| Compound | Case | Theory | Remark | Minimum E_seg with respect to an equivalent bulk CoSi₂ site (negative if bound) [eV] |
|---|---|---|---|---|
| substitutional Si on Co sites at the Σ11 (113)[11̄0] STGB in fluorite CoSi₂ | GB solute coverage = 1.07 atoms nm⁻² | r2SCAN | not checked against measurements; the solute's site lies off the boundary plane | 0.11 |